Crystal & Space group & System & Functional & Result \\
\hline
LiRh2Si2 & P4/mbm & - & rSCAN & density of states within about 0.2 eV of the Fermi energy 0.217 states/eV per atom \\
bcc Au & - & - & DFT (PBE) & density of states within about 0.2 eV of the Fermi energy 0.294 states/eV per atom; average electron speed at the Fermi level 13.67 10⁵ m/s; elastic stiffness c11 128.7 GPa; elastic stiffness c12 138.3 GPa; elastic stiffness c44 54.73 GPa \\
TiW & Cmmm & - & WC & density of states within about 0.2 eV of the Fermi energy 1.355 states/eV per atom; average electron speed at the Fermi level 4.161 10⁵ m/s \\
GaZn2 & I4/mmm & lattice fixed to that of GaAl2 & LAK & density of states within about 0.2 eV of the Fermi energy 0.290 states/eV per atom \\
LaFeSi & P4/nmm & external pressure of 15 GPa & DFT (PBE) & density of states within about 0.2 eV of the Fermi energy 0.823 states/eV per atom \\
CoAl & R-3m & +1.5% [11-20] uniaxial strain & DFT (PBE) & density of states within about 0.2 eV of the Fermi energy 0.865 states/eV per atom; average electron speed at the Fermi level 3.531 10⁵ m/s; spin polarisation near the Fermi level -30.23 %; largest atomic spin magnetic moment 0.673 μB \\
ScTaIn2As2 & F222 & - & DFT (PBEsol) & density of states within about 0.2 eV of the Fermi energy 0.472 states/eV per atom \\
Si4Ge3C & P-43m & +3% [111] uniaxial strain & GFN1-xTB (tight binding) & density of states within about 0.2 eV of the Fermi energy 0.131 states/eV per atom; strain energy 7.775 meV per atom; uniaxial stress (tension positive) 4.271 GPa \\
CoAg2Al & R-3m & - & DFT (PBE) & density of states within about 0.2 eV of the Fermi energy 0.664 states/eV per atom; average electron speed at the Fermi level 3.933 10⁵ m/s; spin polarisation near the Fermi level -52.64 %; largest atomic spin magnetic moment 1.869 μB \\
Pb3SiC2 & P3m1 & - & DFT (PBEsol) & density of states within about 0.2 eV of the Fermi energy 0.310 states/eV per atom \\
MoNi2Al & Fm-3m & - & DFT (LDA) & density of states within about 0.2 eV of the Fermi energy 0.802 states/eV per atom; average electron speed at the Fermi level 3.352 10⁵ m/s \\
CoNi3Si4 & Pm & +1.5% biaxial strain in the (010) plane & DFT (PBE) & density of states within about 0.2 eV of the Fermi energy 0.296 states/eV per atom; strain energy 1.450 meV per atom; average in-plane stress (σxx + σyy)/2 (tensile > 0) 1.464 GPa \\
CoNiAl2 & Fm-3m & - & optB88-vdW & density of states within about 0.2 eV of the Fermi energy 0.646 states/eV per atom; average electron speed at the Fermi level 4.033 10⁵ m/s; spin polarisation near the Fermi level -19.07 %; Voigt–Reuss–Hill shear modulus 59.28 GPa; VRH-averaged elastic modulus E 158.7 GPa; elastic stiffness c11 189.5 GPa \\
NiCu2Al3 & Fmm2 & lattice fixed to that of IrCu2Al3 & DFT (r2SCAN) & density of states within about 0.2 eV of the Fermi energy 0.406 states/eV per atom \\
ordered TiS1.5Se0.5 & P3m1 & - & DFT (PBE) & density of states within about 0.2 eV of the Fermi energy 0.198 states/eV per atom \\
Hf2NbN3 & P-3m1 & lattice fixed to that of Hf2ZrN3 & r2SCAN+rVV10 & density of states within about 0.2 eV of the Fermi energy 0.326 states/eV per atom \\